An O atom (bonded to 2 Ga and 1 Zn at 1.83 to 2.15 Å) in amorphous InGaZnO₄ with a low mass density of 4.75 g cm⁻³ (quenched, defect-free, sample ID 8) was studied in HSE06 on r2SCAN geometries (remark: such values missed their lab check; a learned potential made the glass; the sign means little, as η is near 1), where its electric quadrupole coupling constant C_Q of the O-17 nucleus equals -3.47 MHz.